First-principles data

r2SCAN+rVV10 run on OH/NH-terminated β-Si3N4(0001) with 6.0 OH nm⁻² and 6.0 NH nm⁻², Si atom (in C3H9Si; bonded to 3 C, and to O of the surface) of the adsorbed product of the step O-H* + SiMe3(NMe2) → O-SiMe3* + HNMe2, adsorbed at a surface density of 0.67 × 10¹⁴ per cm² (remark: the surface is metastable, as it has a lower form; the product may have lower forms) finished: bond length Si-C = 1.86 Å, bond length Si-O (to the surface) = 1.67 Å, height above the adsorbate-free surface's top heavy atom = 1.6 Å
r2SCAN+rVV10 run on bare NiSi(010), in the setting Pnma, whose b is the shortest axis, Si atom (in CH3Cl2Si; bonded to C and 2 Cl, and to Si of the surface) of reacted SiMeCl3 (split into CH3Cl2Si (on Ni and Si) and Cl (on Si)), coverage 0.89 per nm² (remark: the thin slab distorts; the surface is metastable, as it has a lower form; other products may be lower) finished: bond length Si-C = 1.85 Å, shortest bond length Si-Cl = 2.06 Å, longest bond length Si-Cl = 2.15 Å, bond length Si-Si (to the surface) = 2.32 Å, height above the adsorbate-free surface's top heavy atom = 2.4 Å
HSE06 at r2SCAN's lattice run on 4H-carborundum (P6_3mc), interstitial Si (Si_i), polytype 4H, total charge Q = 0, local symmetry Cs (remark: further local modes may be missing) finished: bond length Si-C (the shortest at the defect) = 1.770 Å
r2SCAN+rVV10 run on p(2×2) asymmetric-dimer reconstruction of clean Si(100), Si atom (in C2H6ClSi; bonded to 2 C and Cl, and to Si of the surface) of reacted SiMe2Cl2 (split into C2H6ClSi (on Si) and Cl (on Si)), adsorbed at a surface density of 0.85 × 10¹⁴ per cm² (remark: other products may be lower) finished: bond length Si-C = 1.86 Å, bond length Si-Cl = 2.10 Å, bond length Si-Si (to the surface) = 2.34 Å, height above the adsorbate-free surface's top heavy atom = 1.9 Å
r2SCAN+rVV10 run on uncovered (111) face of rhodium, Si atom (in CH3Cl2Si; bonded to C and 2 Cl, and to Rh of the surface) of reacted SiMeCl3 (split into CH3Cl2Si (on Rh) and Cl (on Rh)), adsorbed at a surface density of 1.01 × 10¹⁴ per cm² (remark: other products may be lower) finished: bond length Si-C = 1.86 Å, bond length Si-Cl = 2.17 Å, bond length Si-Rh (to the surface) = 2.22 Å, height above the adsorbate-free surface's top heavy atom = 2.2 Å